Computed values

According to DFT (r2SCAN), LiMgRuIrSi2 (space group P2221) has a density of 6.39 g/cm³, an energy above competing phases of 59 meV/atom, a cohesive energy of 4.93 eV/atom and a states at Fermi level of 0.25 per eV per atom.

According to DFT (r2SCAN), GdSn2TaV8O28 (space group P-1) has a shear modulus of 28 GPa and a Young's modulus of 55 GPa.

According to DFT (r2SCAN), Cs₂TeO₄ (space group Pnma, No. 62) has a formation energy of -1.53 eV/atom.

According to DFT (r2SCAN), TiNb₂C₂ (titanium niobium carbide) (space group R3̄m, No. 166) has a calculated band gap of 0.00 eV.

According to DFT (r2SCAN), Cs3Ge8Si15 (space group Pm-3n) has a density of 4.04 g/cm³, an energy above competing phases of 95 meV/atom, a cohesive energy of 3.95 eV/atom and a states at Fermi level of 0.39 per eV per atom.

At the DFT (r2SCAN) level, the (011) surface of V48Ga15BC16 (space group Pmm2) shows a surface energy of 2.53 J/m2.

According to DFT (r2SCAN), the Re-Al compound ReAl₂ (space group I4/mmm, No. 139) has a volume of 14.4 Å³/atom.

At the DFT (r2SCAN) level, Tm₂Ni₁₂As₇ (thulium nickel arsenide) (space group P6̄, No. 174) shows a volume of 13.4 Å³/atom.

According to r2SCAN+U, AlIrV₂O₈ (aluminum iridium vanadium oxide) (space group C2/m, No. 12) has a volume of 11.7 Å³/atom.

According to DFT (r2SCAN), ThCN (space group C2/m, No. 12) has a density of 8.38 g/cm³, an energy above competing phases of 31 meV/atom and a cohesive energy of 7.26 eV/atom.

At the DFT (r2SCAN) level, ScAl₂B₄ (scandium aluminum boride) (space group R3̄m, No. 166) shows a shear modulus of 129 GPa and a Young's modulus of 308 GPa.

According to DFT (r2SCAN), the (221) facet of MgMo₂Si₂ (magnesium molybdenum silicide) (space group P4/mbm, No. 127) has a work function of 4.41 eV.

At the DFT (r2SCAN) level, the (101̄2) facet of La₃CuSiS₇ (space group P6₃, No. 173) shows a surface energy of 0.74 J/m2.

At the hybrid DFT (HSE06) level, LaBi₃O₆ (lanthanum bismuth oxide) (space group Ia3̄, No. 206) shows a calculated least direct gap of 3.87 eV.

According to r2SCAN+rVV10, GeSi (space group P-6m2) has a bulk modulus of 86 GPa.

According to DFT (r2SCAN), Hf₄GaC₃ (hafnium gallium carbide) (space group R3̄m, No. 166) has a mean surface energy of the equilibrium shape of 1.87 J/m², a flatness of the equilibrium shape of 1.02, an elongation of the equilibrium shape of 1, a sphericity of the equilibrium shape of 0.84 and a formation energy of a 5 nm particle of -0.739 eV per atom.

At the DFT (r2SCAN) level, Ti₁₀O₁₉ (titanium oxide) (space group C2/m, No. 12) shows a formation energy of -3.29 eV/atom. Experiment gives Ti10O19 (phase not stated) a formation enthalpy of -8967.7 kJ/mol (298 K).

At the hybrid DFT (HSE06) level, BiSb₃Te₃ (space group R3̄m, No. 166) shows a calculated band gap of 0.00 eV.

At the DFT (r2SCAN) level, the (100) surface of Ti2MnAl (space group Pmma) (no spin) shows a work function of 4.25 eV.

According to DFT (r2SCAN), Ta6BCN (space group P312) has a volume of 13.9 Å³/atom.

According to hybrid DFT (HSE06), TiB₄O₂N₄ (space group P3, No. 143) has a calculated least direct gap of 2.14 eV.

At the DFT (r2SCAN) level, the Ni-Pt compound Ni₅Pt₃ (space group R3̄m, No. 166) shows a density of 14.31 g/cm³, an energy above competing phases of 25 meV/atom, a cohesive energy of 5.12 eV/atom and a states at Fermi level of 0.68 per eV per atom.

At the r2SCAN+rVV10 level, the (011) facet of LaLuSe₃ (lanthanum lutetium selenide) (space group P2₁/m, No. 11) (remark: perhaps lowered by a distortion) shows a surface energy of 0.88 J/m2.

At the DFT (r2SCAN) level, the (201) facet of Ti-Ru-Os-Al compound Ti₆Ru₆OsAl (space group C2/m, No. 12) shows a work function of 3.98 eV.

At the DFT (r2SCAN) level, the (011̄) facet of Cs₆PtGa₄S₁₀ (cesium platinum gallium sulfide) (space group P1̄, No. 2) shows a surface energy of 0.14 J/m2.

According to r2SCANh, TlCuZn₁₀S₁₂ (thallium copper zinc sulfide) (space group Cm, No. 8) has a magnetic moment of 0.00 μB/atom.

According to DFT (r2SCAN), AgAlF6 (space group R-3) has a calculated band gap of 1.35 eV.

At the r2SCAN with independent particles and HSE06's gap, where absorption reaches 1 per μm level, Ca3(BO3)2 (space group R-3c) (gap: HSE06, wavelength: 589, thickness: 500) (remark: 0.77 eV above the gap) shows a photon energy at which absorption reaches 1 per μm of 7.52 eV.

At the DFT (r2SCAN) level, the Na-Pt-Cu compound NaPt₂Cu₃ (space group P6/mmm, No. 191) shows a calculated band gap of 0.00 eV.

At the DFT (r2SCAN) level, the Er-Pd-Sn compound ErPdSn (space group Pnma, No. 62) shows a density of 10.09 g/cm³, an energy above competing phases of 10 meV/atom and a states at Fermi level of 0.40 per eV per atom.

According to DFT (r2SCAN), GaMoO4 (space group C2/m) has a density of 5.11 g/cm³ and a cohesive energy of 5.32 eV/atom.

At the r2SCAN+rVV10 level, Hg₂(S₃)(SO₄) (space group P2₁/m, No. 11) shows a formation energy of -0.71 eV/atom.